Computed values

When a ZrGa₂Ge(112) slab (space group I-4m2, No. 119) is calculated with BEEF-vdW, on RPBE's structures, the BEEF-vdW hydrogen adsorption energy E_ads is -0.12 eV, the ΔE_OH* (BEEF-vdW) is -1.13 eV and the ΔE_H* − ΔE_OH* (BEEF-vdW) is 1.02 eV. When MgZn2-type KAu₂ is calculated with the RPA on formation and cohesion (on r²SCAN's orbitals), the ΔEf^RPA is -0.26 eV per atom. We ran HSE on CsCuS₄ (space group P2₁2₁2₁, No. 19) and found that its computed minimum direct band gap is 2.89 eV and its bandgap calculated with spin–orbit coupling (SOC) is 2.85 eV. When bismuth oxyselenide (Bi₂O₂Se) (space group I4/mmm, No. 139) is calculated with HSE, the computed energy gap is 1.13 eV. When NaCa₃ZnAsSe₃ (space group P4/nmm, No. 129) is calculated with r²SCAN+rVV10, the G-modulus is 34 GPa and the modulus of elasticity is 82 GPa. When MoNi₄Cu₂Bi (space group I-4m2, No. 119) is calculated with r²SCAN, the magnetization M is 0.00 μB/atom. When MnTi2O6 (space group P21/c) is calculated with r²SCAN, the magnetization M is 0.00 μB/atom. When K₂₄Mg₃AlI₃₂ (space group Fm-3m, No. 225) is calculated with a learned potential, harmonic, on a structure that the potential relaxed and DFT didn't, the lowest Γ-point optical phonon frequency from a machine-learned potential (negative if imaginary) is -20 cm-1, the highest zone-centre mode wavenumber from an ML force field neglecting LO/TO splitting is 242 cm-1, the lowest cell-doubling zone-boundary phonon frequency (MLIP, imaginary modes shown as negative) is -19 cm-1, the MLIP minimum phonon frequency ω_min (negative if imaginary, otherwise 0) is -20 cm-1 and the maximum phonon frequency (machine-learning potential) is 245 cm-1. We ran r²SCAN+U on Sr12CoMo11O48 (space group C2) and found that its G-modulus is 35 GPa and its modulus of elasticity is 90 GPa. When the point defect Hᵢ in AsTeS₂ (space group P1, No. 1) is calculated with r²SCAN+rVV10, against HSE06's band edges, the deepest defect energy level (above the VBM or below the CBM, whichever is closer) is 0.70 eV, the donor ionization energy ΔED from the conduction band edge is 0.81 eV, the acceptor level above the VBM is 0.70 eV and the H⁺ interstitial formation energy at the valence band edge is 0.59 eV. We ran r²SCAN+rVV10 on a double perovskite Ba₂MgMoO₆(100) slab and found that its surface energy per unit area is 1.37 J m-2. We ran r²SCAN on Cu2Au9Be (space group Cmcm) and found that its volume per atom is 15.9 Å³/atom. When the point defect Hᵢ in Pd₂Sn₃ (space group P6₃/mmc, No. 194) is calculated with r²SCAN, the binding energy of a single interstitial H atom is -0.71 eV, the effective volume of one added hydrogen atom is 8.9 Å3 and the ΔM_tot of the cell on adding one H atom is 0.00 μ_B. We ran r²SCAN on LaPt₄Au (space group F-43m, No. 216) and found that its magnetization M is 0.00 μB/atom. When the (112) surface of NaNi2CoO6 (space group I41/amd) (no spin) is calculated with r²SCAN+U+rVV10, the surface energy per unit area is 1.66 J m-2. When MgHf₃N₄ (space group I4/mmm, No. 139) is calculated with r²SCAN (remark: 92% if the elements aren't told apart), the relative area of the most exposed facet family in the Wulff construction is 58 %.